{"compound": "Mg4BaSi3", "space_group": "P4/mmm", "system": "(102)-oriented surface", "method": "DFT (r2SCAN)", "work function Φ [eV]": 3.47}
{"compound": "MnFe2Co3", "space_group": "P4/mmm", "system": "(111) surface", "method": "DFT (r2SCAN)", "work function Φ [eV]": 4.37}
{"compound": "FeMn3S6", "space_group": "R-3", "system": "(11-20)-oriented surface", "method": "DFT (r2SCAN)", "work function Φ [eV]": 5.83}
{"compound": "WNi6Al", "space_group": "P4/mmm", "system": "(113) surface, no spin", "method": "DFT (r2SCAN)", "work function Φ [eV]": 4.83}
{"compound": "tetragonal zirconium trialuminide", "system": "(112)-oriented surface", "method": "DFT (r2SCAN)", "work function Φ [eV]": 4.09, "experiment": "ZrAl3 (phase not stated): work function 3.31 eV (1400 K, approximate)"}
{"compound": "Pd5Te2", "space_group": "C2/m", "system": "(20-1) surface", "method": "DFT (r2SCAN)", "work function Φ [eV]": 4.75}
{"compound": "MgSc2Ge2", "space_group": "P4/mbm", "system": "(100)-oriented surface", "method": "DFT (r2SCAN)", "work function Φ [eV]": 4.04}
{"compound": "Y5Ge3", "space_group": "P63/mcm", "system": "(11-22) surface", "method": "DFT (r2SCAN)", "work function Φ [eV]": 3.24}
{"compound": "AuIrLa2", "space_group": "P2_1/m", "system": "(20-1)-oriented surface", "method": "DFT (r2SCAN)", "work function Φ [eV]": 2.75}
{"compound": "HgY3S", "space_group": "Pnma", "system": "(103)-oriented surface", "method": "DFT (r2SCAN)", "work function Φ [eV]": 3.25}
{"compound": "Zr2Te3", "space_group": "R-3", "system": "(0001) surface", "method": "DFT (r2SCAN)", "work function Φ [eV]": 3.49}
{"compound": "Al2Ag10La", "space_group": "Fmmm", "system": "(010)-oriented surface", "method": "DFT (r2SCAN)", "work function Φ [eV]": 4.06}
{"compound": "Ru2ThGe2", "space_group": "I4/mmm", "system": "(116)-oriented surface", "method": "r²SCAN+rVV10", "work function Φ [eV]": 4.02}
{"compound": "ZnIrHf", "space_group": "Cmcm", "system": "(011)-oriented surface", "method": "DFT (r2SCAN)", "work function Φ [eV]": 3.88}
{"compound": "Cu2SrSi2", "space_group": "I4/mmm", "system": "(112)-oriented surface", "method": "DFT (r2SCAN)", "work function Φ [eV]": 3.86}
{"compound": "SrPd4As2", "space_group": "Cmmm", "system": "(150) surface", "method": "DFT (r2SCAN)", "work function Φ [eV]": 4.09}
{"compound": "Ga2Se3 (gallium sesquiselenide)", "space_group": "R-3m", "system": "(0001)-oriented surface", "method": "r²SCAN+rVV10", "work function Φ [eV]": 6.10}
{"compound": "low-temperature Sn2Ni3", "system": "(100)-oriented surface, NSP calculation", "method": "DFT (r2SCAN)", "work function Φ [eV]": 4.59}
{"compound": "Th3OsTe2", "space_group": "Pnma", "system": "(101) surface", "method": "DFT (r2SCAN)", "work function Φ [eV]": 4.03}
{"compound": "Cu3Zr4", "space_group": "I4/mmm", "system": "(112)-oriented surface", "method": "DFT (r2SCAN)", "work function Φ [eV]": 3.38}
{"compound": "W2B (tungsten hemiboride)", "space_group": "I4/mcm", "system": "(312)-oriented surface", "method": "DFT (r2SCAN)", "work function Φ [eV]": 4.57}
{"compound": "ThRhCd2", "space_group": "Cmcm", "system": "(131) surface", "method": "DFT (r2SCAN)", "work function Φ [eV]": 3.52}
{"compound": "V3B4", "space_group": "Immm", "system": "(015)-oriented surface", "method": "DFT (r2SCAN)", "work function Φ [eV]": 4.73}
{"compound": "Pd3Mg2Sc3", "space_group": "P6_3/mcm", "system": "(0001)-oriented surface", "method": "DFT (r2SCAN)", "work function Φ [eV]": 3.54}